DFT results

We ran PBEsol on HSE06 geometries on a defect pair of an aluminum atom occupying a zirconium lattice site and a missing oxygen atom (Al_Zr–V_O) in hafnium zirconate (HfZrO4) (Pc, monoclinic) (polar orthorhombic phase, Hf and Zr in alternate (001) planes, charge 0, spin 1/2, on the O site with 2 Hf and 2 Zr at a mean 2.19 Å, about C1 symmetry, nucleus: Hf with 6 O at 2.03 to 2.23 Å, 3.52 Å from the atom with the most spin) (remark: hardly checked against measurements for such a metal; the isotropic part lacks core polarization) and found that its ¹⁷⁷Hf Fermi contact hyperfine interaction is 88.2 MHz and its ¹⁷⁷Hf anisotropic hyperfine parameter b (A∥ = a + 2b) is 10.4 MHz.
When a defect pair of a carbon atom occupying an oxygen lattice site and a titanium atom occupying a hafnium lattice site (C_O–Ti_Hf) in ferroelectric orthorhombic hafnium(IV) oxide (charge +1, spin 1/2, on the O site with 3 Hf at a mean 2.10 Å, about C1 symmetry, nucleus: Hf with 7 O at 2.04 to 2.42 Å, 3.23 Å from the atom with the most spin) is calculated with DD-PBE0 on HSE06 geometries (remark: hardly checked against measurements for such a metal; this charge is never the stable one; the electron may be partly the host's own; the isotropic part lacks core polarization), the ¹⁷⁷Hf Fermi contact hyperfine interaction is 24.9 MHz and the ¹⁷⁷Hf anisotropic hyperfine parameter b (A∥ = a + 2b) is 1.45 MHz.
We ran DFT-HSE06 on a defect pair of an aluminum atom occupying a silicon lattice site and a missing oxygen atom (Al_Si–V_O) in hafnium(IV) silicate (HfSiO4) (I41/amd, tetragonal) (charge 0, spin 1/2, about Cs symmetry, nucleus: Hf with 7 O at 2.05 to 2.24 Å, 3.64 Å from the atom with the most spin) (remark: the isotropic part lacks core polarization) and found that its ¹⁷⁷Hf Fermi contact hyperfine interaction is 76.2 MHz and its ¹⁷⁷Hf anisotropic hyperfine parameter b (A∥ = a + 2b) is 8.99 MHz.